Computed values

According to LAK on r²SCAN geometries, an O atom (neighbours Ga at 1.95 Å (which has 4 O), In at 2.22 Å (5 O), In at 2.25 Å (6 O), In at 2.47 Å (5 O); 3.87 Å from the defect) at interstitial H (charge -1; as H on metal; nearest metals Ga at 1.5 Å, Ga at 1.9 Å, Ga at 3.1 Å, Ga at 3.6 Å and In at 3.8 Å) in In-Ga-Zn oxide (amorphous, 2:3:1 metal atomic ratio) (remark: such values missed their lab check; a learned potential made the glass; usually not the lowest form at this charge; includes a lasting rearrangement of the glass) has a quadrupole coupling C_Q of ¹⁷O of 2.41 MHz and a field-gradient asymmetry η of 0.41.
According to LAK on r²SCAN geometries, an O atom (bonded to 3 In and 1 Zn; 2.99 Å from the defect) at an O vacancy (charge +2; the missing O was bonded to 2 In and 2 Zn; nearest metals Zn at 2.3 Å, In at 2.5 Å, In at 2.7 Å, Zn at 3.1 Å and Zn at 3.2 Å) in amorphous In-Zn-O with In:Zn = 1:1 (remark: such values missed their lab check; a learned potential made the glass) has a quadrupole coupling C_Q of ¹⁷O of -2.08 MHz.
According to HSE06 on r²SCAN geometries, an O atom (bonded to 4 In; 3.81 Å from the defect) at interstitial H (charge -1; as H on metal; nearest metals Zn at 1.6 Å, Zn at 1.9 Å, In at 2.9 Å, Zn at 3.0 Å and Zn at 3.0 Å) in amorphous In-Zn oxide (In:Zn = 1:3) (remark: such values missed their lab check; a learned potential made the glass; usually not the lowest form at this charge) has a quadrupole coupling C_Q of ¹⁷O of -1.95 MHz.
According to LAK on r²SCAN geometries, an O atom (bonded to 3 In; to 4 In without the defect; 2.65 Å from the defect) at an O vacancy holding one H (charge +1; as H on metal; the missing O was bonded to 1 In, 1 Ga and 1 Zn; nearest metals Ga at 1.8 Å, Zn at 2.0 Å, In at 2.5 Å, Zn at 3.3 Å and In at 3.8 Å) in In-Ga-Zn oxide (amorphous, 5:1:6 metal atomic ratio) (remark: such values missed their lab check; a learned potential made the glass) has a quadrupole coupling C_Q of ¹⁷O of 4.65 MHz.
According to DFT-r2SCAN, an O atom (bonded to 2 In and 2 Ga; 2.98 Å from the defect) at an O vacancy (charge 0; the missing O was bonded to 2 In and 2 Ga; nearest metals Ga at 1.5 Å, Ga at 1.7 Å, In at 2.3 Å, In at 2.4 Å and Ga at 3.4 Å) in In-Ga-Zn oxide (amorphous, 4:1:1 metal atomic ratio) (remark: such values missed their lab check; a learned potential made the glass; the structure isn't a minimum in HSE06) has a quadrupole coupling C_Q of ¹⁷O of -2.18 MHz and a field-gradient asymmetry η of 0.65.
According to DFT-r2SCAN, an O atom (bonded to 1 Ga and 3 Zn; 3.70 Å from the defect) at an O vacancy (charge +2; the missing O was bonded to 1 Ga and 2 Zn; nearest metals Zn at 2.1 Å, Ga at 2.5 Å, Zn at 2.5 Å, Ga at 2.6 Å and Ga at 3.7 Å) in amorphous Ga-Zn-O with Ga:Zn = 1:2 (remark: such values missed their lab check; a learned potential made the glass; the sign means little, as η is near 1) has a quadrupole coupling C_Q of ¹⁷O of -2.14 MHz and a field-gradient asymmetry η of 0.91.
At the LAK on r²SCAN geometries level, an O atom (bonded to 1 In, 1 Ga and 1 Zn at 1.86 to 2.21 Å) in amorphous InGaZnO4 of low density (4.75 g/cm³) (defect-free, quenched sample 6) (remark: such values missed their lab check; a learned potential made the glass) shows a quadrupole coupling C_Q of ¹⁷O of 3.55 MHz.
At the LAK on r²SCAN geometries level, an O atom (bonded to 1 In, 1 Ga and 2 Zn; 3.12 Å from the defect) at interstitial H (charge +1; as a hydroxyl; nearest metals Zn at 2.4 Å, In at 2.5 Å, In at 2.8 Å, In at 3.0 Å and In at 3.1 Å) in In-Ga-Zn oxide (amorphous, 5:1:3 metal atomic ratio) (remark: such values missed their lab check; a learned potential made the glass) shows a quadrupole coupling C_Q of ¹⁷O of -1.57 MHz.
According to LAK on r²SCAN geometries, an O atom (bonded to 1 In, 1 Ga and 2 Zn; 2.85 Å from the defect) at interstitial H (charge -1; as a hydroxyl; nearest metals Zn at 2.3 Å, Ga at 2.4 Å, Zn at 2.7 Å, In at 2.8 Å and Ga at 2.8 Å) in In-Ga-Zn oxide (amorphous, 3:1:2 metal atomic ratio) (remark: such values missed their lab check; a learned potential made the glass; it may ionize in a larger cell; metals trap two of the electrons, and in HSE06 such forms are almost never as stable as charge +1; includes a lasting rearrangement of the glass) has a quadrupole coupling C_Q of ¹⁷O of -1.96 MHz.
At the HSE06 on r²SCAN geometries level, an O atom (bonded to 1 In, 1 Ga and 1 Zn; 2.87 Å from the defect) at an O vacancy (charge +2; the missing O was bonded to 1 In, 1 Ga and 2 Zn; nearest metals In at 2.4 Å, Zn at 2.5 Å, Zn at 2.8 Å, Ga at 3.0 Å and Ga at 3.3 Å) in amorphous In-Ga-Zn oxide (In:Ga:Zn = 1:3:2) (remark: such values missed their lab check; a learned potential made the glass) shows a quadrupole coupling C_Q of ¹⁷O of 5.03 MHz.
At the HSE06 on r²SCAN geometries level, an O atom (bonded to 2 Ga and 1 Zn; 3.06 Å from the defect) at interstitial H (charge -1; as a hydroxyl; nearest metals Zn at 2.2 Å, In at 2.5 Å, In at 2.6 Å, Ga at 2.7 Å and Zn at 2.7 Å) in In-Ga-Zn oxide (amorphous, 2:2:1 metal atomic ratio) (remark: such values missed their lab check; a learned potential made the glass; metals trap two of the electrons, and in HSE06 such forms are almost never as stable as charge +1; includes a lasting rearrangement of the glass) shows a quadrupole coupling C_Q of ¹⁷O of 5.10 MHz.
At the DFT-r2SCAN level, an O atom (bonded to 2 In and 2 Zn at 1.95 to 2.26 Å) in In-Ga-Zn oxide (amorphous, 2:1:2 metal atomic ratio) (undefected host, quenched structure no. 1) (remark: such values missed their lab check; a learned potential made the glass) shows a quadrupole coupling C_Q of ¹⁷O of -1.60 MHz and a field-gradient asymmetry η of 0.51.
According to HSE06 on r²SCAN geometries, an O atom (bonded to 2 In and 1 Ga; 3.01 Å from the defect) at interstitial H (charge -1; as a hydroxyl; nearest metals In at 2.4 Å, In at 2.5 Å, In at 2.9 Å, Ga at 2.9 Å and Ga at 3.3 Å) in In-Ga-Zn oxide (amorphous, 3:1:1 metal atomic ratio) (remark: such values missed their lab check; a learned potential made the glass; metals trap two of the electrons, and in HSE06 such forms are almost never as stable as charge +1) has a quadrupole coupling C_Q of ¹⁷O of 5.61 MHz.
At the DFT-r2SCAN level, an O atom (bonded to 4 In; 2.91 Å from the defect) at interstitial H (charge -1; as a hydroxyl; nearest metals In at 2.6 Å, In at 2.6 Å, In at 2.6 Å, In at 2.8 Å and In at 3.1 Å) in amorphous In-Ga oxide (In:Ga = 3:1) (remark: such values missed their lab check; a learned potential made the glass; it may ionize in a larger cell; metals trap two of the electrons, and in HSE06 such forms are almost never as stable as charge +1; includes a lasting rearrangement of the glass) shows a quadrupole coupling C_Q of ¹⁷O of 2.54 MHz and a field-gradient asymmetry η of 0.42.
According to HSE06 on r²SCAN geometries, an O atom (bonded to 4 Zn; 3.11 Å from the defect) at an O vacancy holding one H (charge -1; as H on metal; the missing O was bonded to 1 In and 3 Zn; nearest metals Zn at 1.8 Å, Zn at 2.2 Å, In at 2.3 Å, Zn at 2.5 Å and Zn at 3.1 Å) in amorphous In-Zn-O with In:Zn = 1:5 (remark: such values missed their lab check; a learned potential made the glass; it may ionize in a larger cell; metals trap two of the electrons, and in HSE06 such forms are almost never as stable as charge +1) has a quadrupole coupling C_Q of ¹⁷O of 1.46 MHz.
According to r²SCAN with semicore states, an O atom (bonded to 2 In and 1 Ga at 1.89 to 2.14 Å) in amorphous In-Ga oxide (In:Ga = 1:1) (defect-free, quenched sample 4) (remark: such values missed their lab check; a learned potential made the glass) has a quadrupole coupling C_Q of ¹⁷O of 4.77 MHz.